Computed values

Within r²SCAN ΔSCF on HSE06 geometries, an Al atom (bonded to 4 O at 1.75 to 1.91 Å and 1 F at 1.87 Å; bonded to the added F; 2.2 Å into the amorphous Al2O3 from the interface) at an O vacancy with added F (charge +1; 1.8 Å into the amorphous Al2O3 from the interface) in a stack of non-crystalline Al2O3 layer over a non-crystalline In3GaZn2O8 underlayer (remark: atoms' shifts narrowly missed their lab check; one small model of the interface; includes a wider rearrangement of the stack; the frozen core made Al's shifts 12% off in test molecules) is found to have an Al 2p BE shift (reference: mean peak position inside the amorphous Al2O3, defect absent) of 0.44 eV.